Calculated properties

CsF5Pb2 (space group I4/mmm) | r²SCAN+rVV10 | elastic stiffness coefficient c13 11.32 GPa | elastic stiffness coefficient c33 46.49 GPa | elastic stiffness coefficient c44 6.41 GPa | Poisson's ratio (Voigt–Reuss–Hill average) 0.329